Q: What does PBEsol on r2SCAN+rVV10 geometries give for a substrate-free HfO₂ film 6 cation layers thick, cut parallel to the (101) plane of the tetragonal P42/nmc crystal (Miller indices based on a 3.6 × 3.6 × 5.2 Å unit cell, unpassivated, 2 La_Hf + 1 V_O per 45 Å² cell, La in the surface cation layer) (remark: not checked against measurements; the doped film is only metastable)?
A: The E_sol (from h-La₂O₃, releasing m-HfO₂) is -1.099 eV per La and the vacuum-level offset of the doped film minus that of the undoped film (dopant-side face relative to the opposite face) is -0.52 eV.